Simulation summary

HSE06 on r2SCAN+rVV10 geometries predicts that a free-standing (110) film of 6 cation layers cut from tetragonal (P42/nmc) Hf0.5Zr0.5O2 (indexed on a 3.6 × 3.6 × 5.2 Å cell, Hf and Zr in alternate planes, with 2 HCl taken up on each face per 26 Å² cell) (remark: this method missed its lab check; it may have no barrier to the lower form; sensitive to the arrangement of H; only metastable; the k-mesh can miss a band edge) has an ionisation energy from the bulk band edge (mean of both faces) of 9.62 eV. one-shot HSE06 on r2SCAN+rVV10 orbitals and geometries gives a free-standing (001) film of 6 cation layers cut from polar orthorhombic (Pca21) ZrO2 (polar axis c, with 1 × (O added as a peroxide) on each face per 27 Å² cell, faces named by its polarization as cut) (remark: not checked against measurements; the film left that phase as it relaxed, and what it became depends on the search; the k-mesh can miss a band edge) an ionisation potential at the positive polar surface of 7.64 eV, an ionization energy of the negative polar surface of 7.76 eV, a depth of the conduction band minimum below the vacuum level of the positive polar face of 2.75 eV, an electron affinity (EA) on the face with negative polarisation charge of 2.87 eV and a computed bandgap (counting any surface states) of 4.89 eV. HSE06 on r2SCAN+rVV10 geometries gives a freestanding (011)-oriented HfO2 thin film 8 cation layers thick, cut from the ferroelectric orthorhombic Pca2_1 phase (polar axis c, with 1 × (O²⁻ added on the positive face and O²⁻ taken off on the negative face) per 37 Å² cell) (remark: this method missed its lab check; it may have no barrier to the lower form; only metastable; the k-mesh can miss a band edge) an IP (bulk VBM, P⁺ surface) of 8.09 eV and an ionization energy from the bulk VBM at the negative polar surface of 6.28 eV. one-shot HSE06 on r2SCAN+rVV10 orbitals and geometries gives free-standing TiO2 in the rutile structure (P42/mnm, (101) slab, thickness = 6 cation layers) (2×1 cell, with 1 × (O replaced by 2 F) on each face per 50 Å² cell) (remark: not checked against measurements; the k-mesh can miss a band edge) an ionisation energy (mean of both faces) of 8.43 eV.